Computed values

[MACE-MPA-0 (machine-learned potential)] LuZr₈ (P6/mmm): lowest optical phonon at the zone centre (negative if imaginary) = 59.89 cm⁻¹
[rev-vdW-DF2] LaFAt₂ (R3m): lowest optical phonon at the zone centre (negative if imaginary) = 49.39 cm⁻¹
[DFT (LDA)] hunchunite (Au₂Pb), under biaxial strain of -0.5% in the (001) plane: lowest optical phonon at the zone centre (negative if imaginary) = -34.41 cm⁻¹
[DFT-PBEsol] Al₂Si₂O₇ (Fd3̄m), constrained to the Sc₂Si₂O₇ lattice: lowest optical phonon at the zone centre (negative if imaginary) = -230.5 cm⁻¹
[DFT-PBEsol] Rh₅CoAl₆ (Cmmm): lowest optical phonon at the zone centre (negative if imaginary) = 140.4 cm⁻¹
[SevenNet-0 (machine-learned potential)] ordered Zn₀.₇₅Cd₀.₂₅SiAs₁.₅Sb₀.₅ (P1): lowest optical phonon at the zone centre (negative if imaginary) = 35.03 cm⁻¹
[PET-MAD-S 1.6 (machine-learned potential)] Cu2Cd2SSe3 (Cmmm): lowest optical phonon at the zone centre (negative if imaginary) = -182.1 cm⁻¹
[DFT-PBEsol] Ca₃TeO₆ (R3̄): lowest optical phonon at the zone centre (negative if imaginary) = 138.2 cm⁻¹, mean electronic relative permittivity = 3.673, long-wavelength refractive index (mean over directions) = 1.917, birefringence (extraordinary less ordinary index) = 0.003